Within r2SCAN, PtBe5 in F-43m is found to have a magnetic moment per atom of 0.0 μB/atom.

Within r2SCAN, Lu5IrBi2 in I4/mcm is found to have a crystal density of 11.75 g/cm3, an E_compound − E_competing phases of 14 meV/atom, a cohesive energy of 4.98 eV/atom and a N(E_F) of 0.25 per eV per atom.